Compound, Space group, System, Theory, Remark, E_pl of the lowest plasmon mode (best-conducting or average polarization) [eV]
hexagonal CaNi2Si, P63/mmc, -, "r2SCAN, for the best-conducting or the mean polarisation", -, 4.29
hexagonal InNbS2, P-6m2, -, "r2SCAN+rVV10, for the best-conducting or the mean polarisation", -, 19.52
tetragonal LiMgIn5, P4/mmm, -, "r2SCAN, for the best-conducting or the mean polarisation", -, 11.43
NaLi2Ni2N2, Cmmm, -, "r2SCAN+rVV10, for the best-conducting or the mean polarisation", -, 4.41
tetragonal Cs2Mg4In2P3, I4/mmm, -, "r2SCAN+rVV10, for the best-conducting or the mean polarisation", -, 2.27
cubic Pd2HfIn, Fm-3m, -, "r2SCAN, for the best-conducting or the mean polarisation", -, 13.08
YCBr, C2/m, "wavelength: 633, thickness: 10", "PBEsol, for the best-conducting or the mean polarisation", -, 2.33
cubic PtTlPb, F-43m, -, "r2SCAN, for the best-conducting or the mean polarisation", above a zero of ε1 at 0.83 eV that is too damped to count, 11.48